Calculated properties

Within rev-vdW-DF2, (CH3)2NNH2* → N(CH3)2* + NH2* on Ir(111) precovered with 7.8 Cl atoms/nm² (1.03 nm² cell) (remark: this method missed its lab check on clean surfaces' barriers; the barrier may be too high, as the path starts above the reactants' lowest state; the saddle has no imaginary mode on a rigid slab; the layer rearranges into a higher form than its reference, and a lower one may exist; the search may have missed a lower arrangement of the layer; any barrier to entering the layer is left out) is found to have a saddle-point energy with respect to the gaseous reactant of 0.17 eV. Within r2SCAN+rVV10, SiH2(NEt2)2 adsorbed on Si(111), with one Cl on each top Si atom (coverage 0.65 per nm², intact) (remark: the gap nearly closes, so it's sensitive to the cell and method) is found to have a Q_Bader(adsorbate), net of 0.01 e and a vacuum level shift ΔE_vac due to adsorption of 0.24 eV. Within HSE06 + transition-state theory with r2SCAN prefactors, interstitial Cl in amorphous In-Ga-Zn oxide (In:Ga:Zn = 3:1:1) (mean over sites) (remark: a learned potential made the glass; not checked against measurements; a lower hop is often missed; one hop doesn't show how mobile it is) is found to have a log10 of the lowest-barrier hop rate per second, charge -1, Cl moving to another site, at 100 °C of -0.9, a log10 of the lowest-barrier hop rate per second, charge -1, Cl moving to another site, at 250 °C of 3.0 and a log10 of the lowest-barrier hop rate per second, charge -1, Cl moving to another site, at 400 °C of 5.2. A titanium dopant on a silicon site paired with a carbon dopant on a silicon site in β-Si3N4 (space group P6_3/m, No. 176) (net spin 1 μB at charge -1 and 0 μB at charge -2, in a metastable form at charge -2) was studied in DD-r2SCAN + one-dimensional multiphonon theory with HSE06 coupling (remark: it has rearranged away from the named sites; a lower electronic state was found; one vibration describes it poorly; from an extrapolated curve; such values missed their lab check badly, and real capture can be far faster), where its electron capture cross section by direct multiphonon emission at room temperature for the defect in charge state -1 equals 1.1e-17 cm². Within HISS, a Si dangling bond (backed by three N) with added H near the interface of Si3N4 on GaN(1-100) (4.5 Å into the amorphous Si3N4 from interface 1) (remark: one site in one model; a lower structure may be missing; not checked against measurements) is found to have a reaction energy ΔE of passivation by atom exchange with H2 molecules, for a Fermi level in the middle of the GaN band gap (ΔE < 0 if exothermic) of -0.10 eV. Co migration by the vacancy mechanism in TiSi2 (space group Cmcm) (on Si's site, paired with a vacancy of Si, axes a < c < b, rich limits set by the pure elements or spontaneous vacancies, ignoring other compounds) was studied in optB86b-vdW on r2SCAN geometries (remark: the same calculation in r2SCAN missed its lab check; diffusion in real samples may be far faster), where its E_a for diffusion, equilibrium c_v, Ti-rich equals 1.37 eV and its E_a for diffusion, equilibrium c_v, Si-rich equals 2.21 eV. Ge–Si bond cleavage in GeH2(SiH3)-SiH3 (a cluster model of SiGe) by HF2⁻ in aqueous solution (1 further explicit water, etchant at 1 mol/L, direct path with no adduct) was studied in ωB97M-V/SMD//B3LYP-D4 (remark: this method missed its lab check; the change with temperature is unreliable; with so few waters the barrier may be far off; ωB97M-V's barriers for Ge and SiGe are far above those from measured etch rates), where its ΔG‡ at 80 °C (maximum rise in G from the reactants or any prior minimum) equals 161.9 kJ/mol and its decadic logarithm of the Eyring–Polanyi rate per bond in s⁻¹ at 80 °C with etchant at 1 mol dm⁻³ equals -11.1. Within PBEsol ΔSCF on r2SCAN+rVV10 geometries, a surface O atom (bonded to 2 Zn, and to Ta of the adsorbate; 1.4 Å below the adsorbate-free surface's top heavy atom) beside reacted TaCl5 (split into Cl4Ta (on F, O and Zn) and Cl (on Zn)) on fluorinated wurtzite ZnO(10-10), with 11.9 F per nm² (coverage 0.75 per nm²) (remark: its lab check passed, but had no case like this; the surface is metastable, as it has a lower form; other products may be lower) is found to have a binding energy E_b of the oxygen 1s level with respect to the vacuum level of the surface without adsorbates (calibrated to one measured line) of 538.18 eV and a ΔBE(O 1s) vs. the substrate peak of 0.99 eV. Within r2SCAN meta-GGA, wz-ZnS with a cation-site Cd concentration of 41.7% (stress-free, one quasi-random Zn28Cd20S48 cell) (remark: not checked against measurements) is found to have a c-axis longitudinal acoustic velocity with piezoelectric stiffening of 5.25 km s⁻¹. interstitial H in amorphous In-Sn-Zn oxide (In:Sn:Zn = 1:1:1) (150-atom sample no. 1) was studied in HSE06 (relaxed in HSE06) + transition-state theory with r2SCAN prefactors (remark: a learned potential made the glass; the activation energy is too high, to judge by measurements on In-Ga-Zn oxides), where its log₁₀(D / cm² s⁻¹) in charge state +1 at 100 °C equals -21.3, its log₁₀(D / cm² s⁻¹) in charge state +1 at 200 °C equals -17.1, its log₁₀(D / cm² s⁻¹) in charge state +1 at 300 °C equals -14.4 and its log₁₀(D / cm² s⁻¹) in charge state +1 at 400 °C equals -12.6. Within r2SCAN+rVV10, an N atom (in C16H40N4Ta; bonded to C and Ta) of reacted Ta(NtBu)(NEt2)3 (turned into C16H40N4Ta (with H from the slab, on O)) on hydroxylated m-HfO2(-111) slab with 2.3 singly coordinated and 2.3 bridge-bonded OH groups per nm² of surface (coverage 0.57 per nm²) (remark: other products may be lower) is found to have a N–C bond length of 1.44 Å, a N–Ta bond length of 1.80 Å and a vertical offset Δz from the highest non-H atom of the pre-adsorption surface of 4.1 Å. Within RPBE//r2SCAN+rVV10, the reaction H(g) → H(surface) on monolayer H-terminated Ge(110) (one H per top Ge atom) after uptake of a further 4.4 H atoms per nm² (1.36 nm² cell) (remark: r2SCAN+rVV10 missed its lab check on metals; a rebuilt layer, which a real surface needn't reach) is found to have a mean reaction energy between zero coverage and this coverage of -2.06 eV. Within r2SCAN meta-GGA, a Ta atom (bonded to 6 O at 1.87 to 2.18 Å; bonded to the added O; 3.2 Å into the amorphous Ta2O5 from the electrode's outer plane) at interstitial O (1.8 Å into the amorphous Ta2O5 from the electrode's outer plane) in a stack of amorphous Ta2O5 layer between (001)-oriented TiN electrodes with an additional 5.2 oxygen atoms per square nanometre (remark: one small model of the interface; includes a wider rearrangement of the stack) is found to have a ground-state Bader charge of Ta of 3.03 e and a number of electrons gained by the core-ionized atom in bands within ~1 eV of E_F of 0.37. Within r2SCAN meta-GGA, an O atom (bonded to 4 In; 3.40 Å from the defect) at an O vacancy holding one H (charge -1; as H on metal; the missing O was bonded to 4 In; nearest metals In at 2.1 Å, In at 2.2 Å, In at 2.3 Å, In at 2.4 Å and Ga at 2.7 Å) in amorphous InGaO_x (In/Ga = 2/1) (remark: such values missed their lab check; a learned potential made the glass; it may ionize in a larger cell; metals trap two of the electrons, and in HSE06 such forms are almost never as stable as charge +1) is found to have a ¹⁷O quadrupole coupling C_Q (eQV_zz/h) of 2.14 MHz and an asymmetry parameter η of the electric field gradient tensor of 0.61. An O atom (of a hydroxyl; neighbours Zn at 1.94 Å (which has 4 O), Zn at 1.97 Å (4 O), Zn at 2.40 Å (4 O); H at 1.014 Å; 1.01 Å from the defect) at interstitial H (charge +1; as a hydroxyl; nearest metals Zn at 2.3 Å, Zn at 2.4 Å, Zn at 2.5 Å, Zn at 2.6 Å and Zn at 3.1 Å) in amorphous InZnO_x (In/Zn = 1/5) was studied in r2SCAN with half a core hole (remark: such values missed their lab check; a learned potential made the glass), where its O K-edge onset energy relative to that of the same atom in the defect-free cell equals 1.37 eV and its E_centroid(with defect) − E_centroid(without defect) for the same atom's O K-edge absorption equals 1.26 eV. A surface O atom (bonded to H and 3 Cu; donating an H bond to O; 0.4 Å below the adsorbate-free surface's top heavy atom) beside reacted 2,2,6,6-tetramethyl-3,5-heptanedione (enol) (split into C11H19O2 (on Cu) and H (on O)) on Cu2O(111) (clean surface) (coverage 0.81 per nm²) was studied in r2SCAN+rVV10 (remark: another termination may be more stable; the surface is metastable, as it has a lower form; includes a rearrangement of the slab; other products may be lower), where its O–H bond length equals 0.97 Å, its d_min(O–Cu) equals 1.84 Å, its longest O-Cu bond distance equals 2.00 Å and its hydrogen-bond distance from the donated H to the O acceptor equals 1.99 Å. A zinc dopant on a silicon site in Ni2Si (space group Pnma, No. 62) was studied in r2SCAN meta-GGA (remark: not checked against measurements), where its defect formation energy of dissolved Zn, chemical potentials fixed by bulk Zn and bulk Si equals 0.81 eV. P_i diffusion in MoN (space group Pnma, No. 62) (at rest P takes a site of N and pushes that atom out, in the fastest direction, along [001], under 1 bar each of PH3 and H2, as if the solution stayed dilute and no compound formed) was studied in RPBE + harmonic transition-state theory on rescaled r2SCAN geometries and vibrations (remark: not checked against measurements; the defect's cell may have distorted, which slightly raises its energy; the small cell strains the interstitial, raising its energy; the small cell strains the saddle, raising its energy; one saddle of the network is mostly a move of host atoms, with an assumed prefactor; a lower path may have been missed; reaching this path from the most stable site may cost more), where its log10 permeability in atoms/(m·s) at 100 °C equals -79.0, its log10 permeability in atoms/(m·s) at 400 °C equals -33.6 and its log10 permeability in atoms/(m·s) at 800 °C equals -12.5. A lithium dopant on a zinc site in ordered inverse spinel Zn2SnO4 (space group P4_122, No. 91) (on the 4a site with 6 O neighbours at a mean 2.12 Å) was studied in r2SCAN meta-GGA, where its Bader charge on Li for defect charge state q = +1 equals 0.90 e and its Bader charge on Li for defect charge state q = -1 equals 0.90 e. A manganese dopant on a gallium site paired with a boron dopant on a gallium site in wurtzite GaN (charge 0, spin 2, about C1 symmetry, nucleus: Ga with 4 N at 1.94 to 1.96 Å, 3.24 Å from the atom with the most spin) was studied in DD-PBE0 on HSE06 geometries, where its ⁶⁹Ga nuclear quadrupole coupling eQV_zz/h equals 3.11 MHz and its site spin magnetisation (Voronoi-cell integration) equals 0.010 electrons. Within LAK on r2SCAN geometries, an O atom (bonded to 1 In and 3 Ga; 3.73 Å from the defect) at an O vacancy (charge +2; the missing O was bonded to 3 In and 1 Ga; nearest metals In at 2.4 Å, In at 2.5 Å, In at 2.5 Å, Ga at 2.5 Å and Ga at 3.2 Å) in a-In–Ga–Zn–O with cation ratio In:Ga:Zn = 1:4:1 (remark: such values missed their lab check; a learned potential made the glass; includes a lasting rearrangement of the glass) is found to have a ¹⁷O quadrupole coupling C_Q (eQV_zz/h) of 1.90 MHz. Within HSE06 on r2SCAN geometries, an O atom (bonded to 3 In; 3.40 Å from the defect) at an O vacancy holding two H (charge 0; as two H on metals; the missing O was bonded to 2 In and 1 Zn; nearest metals Zn at 2.0 Å, In at 2.2 Å, In at 2.5 Å, Zn at 2.7 Å and In at 3.5 Å) in amorphous InZnO_x (In/Zn = 5/1) (remark: such values missed their lab check; a learned potential made the glass; includes a lasting rearrangement of the glass) is found to have a ¹⁷O quadrupole coupling C_Q (eQV_zz/h) of -3.82 MHz. Within PBEsol on r2SCAN+rVV10 geometries, perovskite (BaZrO3)_8 containing 2 substitutional Hf at Zr positions (one quasi-random cell, stress-free, space group Cmcm, pseudocubic axes a ≤ b ≤ c) (remark: this method missed its lab check; its symmetry isn't settled) is found to have an optical dielectric constant along the a axis of 4.88, an electronic dielectric constant ε_∞ along b of 4.88 and a high-frequency dielectric constant along c of 4.88. H diffusion in bulk bcc W was studied in r2SCAN meta-GGA (remark: this method missed its lab check), where its activation energy of diffusion, E_a, with any defect formation energy included equals 0.22 eV. An arsenic dopant on a gallium site in zinc blende GaP (space group F-43m, No. 216) (in its lowest form at each charge) was studied in HSE06 hybrid DFT (remark: not checked against measurements), where its ε(+1/0) − E_v equals 1.15 eV, its pressure coefficient of the (+1/0) charge transition level with respect to the valence band edge equals 17 meV/GPa and its d[E_C − ε(+1/0)]/dP equals -37 meV/GPa. Within B3LYP-D4/C-PCM with no outer waters, [ReO2(C6H6O7)(OH)(H2O)] dissolved in water (distorted octahedral, singlet, ligand bound by 1 alcohol O and 1 carboxyl O, protonated at carboxyl O ×2; ligand, in any protonation state: citrate) is found to have a r(O–H) for the most positive H of 0.977 Å, a zero-point energy (ZPE) of 465.5 kJ/mol and a CN(Re) of 6. Cl on As's site in Al8SbAs7 (space group F-43m) (an ordered alloy, on the 24g site with 4 Al neighbours at a mean 2.47 Å) was studied in r2SCAN with HSE06 band edges, where its ZPL (e⁻ capture at q = +1) equals 1.10 eV. amorphous Al2SiO5 with one added Ir atom (mean over cells' lowest sites) was studied in DD-PBE0 on r2SCAN geometries (remark: not checked against measurements; a learned potential made the glass), where its ε(+3/+2) − E_v equals 2.83 eV, its ε(+2/+1) − E_v equals 3.45 eV, its ε(+1/0) − E_v equals 4.44 eV and its ε(0/-1) − E_v equals 5.32 eV. A zinc dopant on an aluminum site paired with a carbon dopant on a nitrogen site in w-AlN (charge -1, spin 1/2, about C3v symmetry, nucleus: Al with 4 N at 1.85 to 1.90 Å, 3.74 Å from the atom with the most spin, mean of 6 alike) was studied in HSE06 hybrid DFT (remark: the isotropic part lacks core polarization), where its principal ²⁷Al hyperfine coupling of smallest magnitude equals -0.56 MHz, its intermediate-magnitude principal value of the ²⁷Al hyperfine tensor equals -1.47 MHz and its largest-magnitude principal component of A(²⁷Al) equals -1.59 MHz. Within r2SCAN meta-GGA, Ir_i in a-SiCN:H ([H] = 21 at.%) (mean over cells' lowest sites) (remark: not checked against measurements; the glass is a bond-switching model; the guest binds to a flaw of the glass in some cells; a charge between them is left out, as it didn't stay on the guest) is found to have an ε(+1/-1) − E_v of 1.62 eV. Within r2SCAN ΔSCF on r2SCAN+rVV10 geometries, a surface Rh atom (bonded to 9 Rh, and to W of the adsorbate; 0.2 Å above the adsorbate-free surface's top heavy atom) beside the adsorbed product of the step WF5* → WF4* + F* (earlier: WF6 dissociates at its bond to F) on clean Rh(111) (coverage 1.01 per nm²) (remark: its lab check passed, but had no case like this; the product may have lower forms) is found to have a binding energy of the Rh 3d5/2 photoemission line (zero at the Fermi level, calibrated using one measured line) of 307.92 eV, a ΔBE(Rh 3d5/2) vs. the substrate peak of 0.70 eV, a Rh 3d5/2 CLS in the initial-state approximation, relative to the substrate peak of 0.21 eV and a final-state term of ΔE_B(Rh 3d5/2) relative to the substrate peak of 0.49 eV. Within PBEsol on HSE06 geometries, a magnesium dopant on an aluminum site paired with a magnesium dopant on an aluminum site in θ-Al2O3 (space group C2/m, No. 12) (charge 0, spin 1, on the Al site with 6 O at a mean 1.93 Å and the Al site with 6 O at a mean 1.93 Å, about Ci symmetry, nucleus: Mg with 6 O at 1.96 to 2.13 Å, part of the defect, 2.13 Å from the atom with the most spin, mean of 2 alike) (remark: the sign means little, as η is near 1) is found to have a C_Q(²⁵Mg) of 6.49 MHz.